Calculated properties

AlMe2Cl adsorbed on fluorinated bixbyite In2O3(111), with 3.4 bridging F per nm², coverage 0.56 per nm², intact by r2SCAN+rVV10 (remark: at best metastable, as a reacted form is lower in r2SCAN+rVV10) -> shortest Cl(adsorbate)-In(surface) bond length 2.58 Å, shortest Al(adsorbate)-O(surface) bond length 1.84 Å, maximum adsorption-induced Al–Cl bond length change 0.222 Å, maximum adsorption-induced Al–C bond length change 0.012 Å
TiCl<sub>4</sub> on an initially clean, non-crystalline InGaZnO<sub>4</sub> surface, coverage 0.86 × 10¹⁴ cm⁻², molecular state by r2SCAN+rVV10 (remark: one small patch, and a learned potential made the glass) -> shortest Cl(adsorbate)-In(surface) bond length 2.54 Å, shortest Cl(adsorbate)-Ga(surface) bond length 2.54 Å, shortest Cl(adsorbate)-Zn(surface) bond length 2.27 Å, shortest Ti(adsorbate)-O(surface) bond length 1.86 Å, maximum adsorption-induced Ti–Cl bond length change 0.370 Å